Computed values

- Ac₃Zn₂Si₄ (space group C2/m, No. 12): r2SCAN+rVV10, harmonic lowest phonon among the waves that double the cell (negative if imaginary) by r2SCAN 48 cm⁻¹, highest phonon at Γ without the LO shift by r2SCAN 383 cm⁻¹, lowest optical phonon at Γ (negative if imaginary) by r2SCAN 76 cm⁻¹, mean phonon frequency by r2SCAN 176 cm⁻¹, zero-point energy by r2SCAN 32.7 meV per atom, ratio of the lowest phonon gap's upper edge to its lower (1 if there is no gap) by r2SCAN 1.11
- KAg₂SbSe₄ (space group Ama2, No. 40): r2SCAN+rVV10, harmonic lowest phonon among the waves that double the cell (negative if imaginary) by r2SCAN -25 cm⁻¹, highest phonon at Γ without the LO shift by r2SCAN 248 cm⁻¹, lowest optical phonon at Γ (negative if imaginary) by r2SCAN -20 cm⁻¹, top of the phonon spectrum by r2SCAN 251 cm⁻¹
- NaAg2AsSe4 (space group I-42m): r2SCAN+rVV10, harmonic lowest phonon among the waves that double the cell (negative if imaginary) by r2SCAN -35 cm⁻¹, highest phonon at Γ without the LO shift by r2SCAN 276 cm⁻¹, lowest optical phonon at Γ (negative if imaginary) by r2SCAN -30 cm⁻¹, top of the phonon spectrum by r2SCAN 286 cm⁻¹, most imaginary phonon (negative, or 0 if there is none) by r2SCAN -35 cm⁻¹
- In2SbAs (space group P-4m2): r2SCAN+rVV10, harmonic lowest phonon among the waves that double the cell (negative if imaginary) by r2SCAN 35 cm⁻¹, highest phonon at Γ without the LO shift by r2SCAN 202 cm⁻¹, lowest optical phonon at Γ (negative if imaginary) by r2SCAN 44 cm⁻¹, mean phonon frequency by r2SCAN 131 cm⁻¹, zero-point energy by r2SCAN 24.3 meV per atom, ratio of the lowest phonon gap's upper edge to its lower (1 if there is no gap) by r2SCAN 1
- KAg₂NbSe₄ (space group Ama2, No. 40): r2SCAN+rVV10, harmonic lowest phonon among the waves that double the cell (negative if imaginary) by r2SCAN -25 cm⁻¹, highest phonon at Γ without the LO shift by r2SCAN 316 cm⁻¹, lowest optical phonon at Γ (negative if imaginary) by r2SCAN 14 cm⁻¹, top of the phonon spectrum by r2SCAN 321 cm⁻¹, most imaginary phonon (negative, or 0 if there is none) by r2SCAN -25 cm⁻¹
- Ni₃GaTe₂ (space group P6₃/mmc, No. 194): r2SCAN+rVV10, harmonic lowest phonon among the waves that double the cell (negative if imaginary) by r2SCAN 14 cm⁻¹, highest phonon at Γ without the LO shift by r2SCAN 319 cm⁻¹, lowest optical phonon at Γ (negative if imaginary) by r2SCAN 20 cm⁻¹, mean phonon frequency by r2SCAN 160 cm⁻¹, zero-point energy by r2SCAN 29.8 meV per atom, ratio of the lowest phonon gap's upper edge to its lower (1 if there is no gap) by r2SCAN 1.09
- Sr₂ZnGe₂OS₆ (space group P-42₁m, No. 113): r2SCAN+rVV10, harmonic lowest phonon among the waves that double the cell (negative if imaginary) by r2SCAN 44 cm⁻¹, highest phonon at Γ without the LO shift by r2SCAN 686 cm⁻¹, lowest optical phonon at Γ (negative if imaginary) by r2SCAN 63 cm⁻¹, mean phonon frequency by r2SCAN 229 cm⁻¹, zero-point energy by r2SCAN 42.5 meV per atom, ratio of the lowest phonon gap's upper edge to its lower (1 if there is no gap) by r2SCAN 1.06
- Nb₃Te₂ (space group I4/mmm, No. 139): r2SCAN+rVV10, harmonic lowest phonon among the waves that double the cell (negative if imaginary) by r2SCAN 15 cm⁻¹, highest phonon at Γ without the LO shift by r2SCAN 269 cm⁻¹, lowest optical phonon at Γ (negative if imaginary) by r2SCAN 50 cm⁻¹, mean phonon frequency by r2SCAN 150 cm⁻¹, zero-point energy by r2SCAN 27.8 meV per atom, ratio of the lowest phonon gap's upper edge to its lower (1 if there is no gap) by r2SCAN 1.11